With r2SCAN ΔSCF on r2SCAN+rVV10 geometries, we obtain for a C atom (bonded to 2 O, and to O of the surface) of intact adsorbed CO2 on HfO2(001) (monoclinic, aminated, 3.8 bridging NH2 + 3.8 bridging OH per nm²) (adsorption density 0.95 nm⁻²) (remark: not checked against measurements; the surface is metastable, as it has a lower form; at best metastable, as a reacted form is lower; less sure, as electrons probably drifted into a level that the hole pulls down) a C 1s core-level shift with respect to C bound to 2 O atoms in gaseous CO2 of -4.04 eV and a final-state relaxation contribution to the C 1s chemical shift from carbon bonded to 2 oxygen atoms in the free CO2 molecule of -2.67 eV.
With r2SCAN ΔSCF on r2SCAN+rVV10 geometries, we obtain for a C atom (in C2H6N; bonded to 3 H and N; one of 2 alike) of reacted SiMe3(NMe2) (split into C3H9Si (on O) and C3H9N (with CH3 from the slab, with no bond to the surface)) on (101) facet of SiO2 in the α-cristobalite phase capped with 4.9 OCH3 per nm² (adsorption density 0.61 nm⁻²) (remark: not checked against measurements; other products may be lower) a XPS chemical shift of C 1s with respect to C bonded to 3 H and one N in gaseous (dimethylamino)trimethylsilane of -1.02 eV, an initial-state component of the C 1s chemical shift with respect to C with one N and 3 H neighbours in N,N-dimethyltrimethylsilylamine vapour of -0.28 eV and a final-state component of the C 1s CLS vs C bonded to 3 H and N in Me3SiNMe2(g) of -0.74 eV.